r2SCAN on HSE06 geometries predicts that a vanadium substitutional on Si neighboring a C vacancy in 4H-silicon carbide (4H polytype, charge +1, spin 1, on the hexagonal site of C and the hexagonal site of Si, about C3v symmetry, nucleus: C with 4 Si at 1.88 to 1.89 Å, 3.83 Å from the atom with the most spin, mean of 3 alike) has a Voronoi atomic spin population ρ of 0.001 electrons.
DD-PBE0 on HSE06 geometries predicts that Zn_Y in cubic yttrium oxide (charge -2, spin 1/2, on the Y site with 6 O at a mean 2.28 Å, about C1 symmetry, nucleus: Y with 6 O at 2.25 to 2.36 Å, 3.15 Å from the atom with the most spin) (remark: this charge is never the stable one) has a Voronoi atomic spin population ρ of 0.075 electrons.